First-principles data

## CrW₂O₉ in Cmmm, No. 65, lattice parameters set to W₂MoO₉ values
vdW-DF2 results
density of states within about 0.4 eV of the Fermi level: 0.271 states/eV per atom
spin polarisation near the Fermi level: -20.64 %
largest spin moment on one atom: 0.177 μB

## MgGeO₂ in P4mm, No. 99
SCAN results
remark: doubtful: it includes the strain energy of another functional's geometry
formation energy: -1.80 eV/atom

## WSe₂ (tungsten diselenide), two-dimensional structure
PBEsol results
calculated band gap: 1.68 eV

## ZnMgO₂ in Pmn2₁, No. 31
MACE-MPA-0 (machine-learned potential) results
formation energy: -2.17 eV/atom